DFT results

| formula | space group | theory | unit-cell edge length a [angstrom] | lattice parameter c [angstrom] | mass per unit volume [g/cm^3] | average nearest-neighbor distance ⟨d_NN⟩ [angstrom] |
|---|---|---|---|---|---|---|
| Co4CuAl5 | P4/mmm, No. 123 | DFT (PBEsol) | 2.820 | 14.53 | 6.237 | 2.454 |